Computed values

Crystal, Method, Remark, E_seg relative to the same defect in bulk NiSi (negative = bound) [eV]
diffusion of the Ni self-interstitial along the (110) twin boundary in MnP-type NiSi, RPBE, not checked against measurements, -0.09